Compound; Space group; System; Method; Result
CdZn5S5Se; P3m1; -; hybrid DFT (HSE06); formation energy -0.88 eV/atom
CaLa2O4; Fd-3m; on the lattice of CaY2O4; CAM-B3LYP; bulk modulus 188 GPa